Task: estimate the r2SCAN result for BaVSe4 (space group P31c) (no spin).
Answer: formation energy -1.22 eV/atom

Q: What does r2SCAN give for MgVBe2 (space group No. 156)?
A: The formation energy is 0.01 eV/atom.

Q: What does r2SCAN give for BiGeSbO6 (space group No. 149)?
A: The formation energy is -1.61 eV/atom.

Q: What does r2SCAN+U give for Cr2NbO6 (space group No. 13)?
A: The formation energy is -2.46 eV/atom.